Calculated properties

the insertion IrCl(CO)$_3$(g) + SiF$_2$(g) → Ir(SiClF$_2$)(CO)$_3$(g) was studied in ωB97X-D3(BJ), where its Ir···Cl distance for the cleaved bond in the product equals 3.66 Å, its BO_Mayer(Ir–Cl) of the broken bond in the product equals 0.03, its new Ir–Si bond length in the product equals 2.39 Å, its Mayer bond order of the product's new iridium–silicon bond equals 0.80, its new Si–Cl bond length in the product equals 2.05 Å and its Mayer bond order of the product's new silicon–chlorine bond equals 1.17. the reactant-complex minimum on the gas-phase potential energy surface for the protolysis IrCl3 + CH3CH(CH3)OH → Ir(CH3CH(CH3)O)Cl2 + HCl (triplet) was studied in ωB97X-D3(BJ), where its length of the Ir–Cl bond that is cleaved in the reaction equals 2.26 Å, its MBO of the Ir–Cl bond that breaks in the reaction equals 0.91, its length of the H–O bond that is cleaved in the reaction equals 0.97 Å, its MBO of the H–O bond that breaks in the reaction equals 0.92, its d(Ir–O) for the bond formed by the reaction equals 2.07 Å and its Ir–O Mayer BO (bond made in the reaction) equals 0.43.